Computed values

Task: estimate the r2SCAN result for KCs5AsI3 (P2_1/m).
Answer: volume 57 Å³ per atom

Task: estimate the r2SCAN result for HgCeRbO3 (Amm2) (remark: the magnetic order is undecided).
Answer: magnetic moment 0.0 μB per atom

Task: estimate the r2SCAN result for UGd2O6 (Immm).
Answer: shear modulus 66 GPa and Young's modulus 179 GPa

Task: estimate the r2SCAN+U+rVV10 result for NiZnSb2O5 (P-1).
Answer: largest atomic moment 1.70 μB, magnetisation 0.00 T and lead of parallel spins over the best other order -5 meV per magnetic atom

Task: estimate the r2SCAN result for the Mo2TiSi (201) surface (P4_2/mmc).
Answer: work function 4.2 eV

Q: What does r2SCAN+rVV10 give for Mg4CaTe5 (P6_3/mmc)?
A: The bulk modulus is 50 GPa.

Q: What does HSE06 give for Mg4Te3S (Pmm2)?
A: The theoretical band gap is 2.6 eV.

Q: What does r2SCAN+rVV10 give for CaAuSb (F-43m)?
A: The theoretical band gap is 0.0 eV.

Q: What does r2SCAN give for RuCoS4 (P2_1/c)?
A: The magnetic moment is 0.2 μB per atom.

In the lab, SiO2 (amorphous, fused silica) shows a band gap of 9.0 eV (298 K).
Task: estimate the G0W0 with the Bethe-Salpeter equation (from r2SCAN) result for SiO2 (I-42d).
Answer: theoretical optical gap by G0W0 and the Bethe-Salpeter equation 8.47 eV, energy of the lowest direct exciton by G0W0 and the Bethe-Salpeter equation 8.47 eV and theoretical binding energy of the exciton that the optical gap counts 1.33 eV

Task: estimate the r2SCAN result for PtPdMn (Pmmm).
Answer: lead of parallel spins over the best other order -135 meV per magnetic atom

Task: estimate the a photovoltaic cell's simulation (drift-diffusion, with HSE06's gap and AMSET on r2SCAN's bands) result for In4BeZn2Te9 (C2) (light: sun, lifetime: 1, gap: HSE06, bands: semilocal).
Answer: cell efficiency in sunlight 15.4 %, open-circuit voltage in sunlight 0.73 V, short-circuit current per watt in sunlight 274 mA/W and fill factor in sunlight 77 %

Q: What does r2SCAN give for the CuPtTa (210) surface (Pnma)?
A: The surface energy is 1.9 J/m².

Q: What does r2SCAN+rVV10 give for GaAlTeSe2 (Cc)?
A: The volume is 27 Å³ per atom.

Task: estimate the r2SCAN result for Nb4Si (R32) (spin-restricted).
Answer: volume 17 Å³ per atom

Q: What does r2SCAN give for Zr3GaN5 (P6_3/mmc)?
A: The formation energy is -1.3 eV per atom.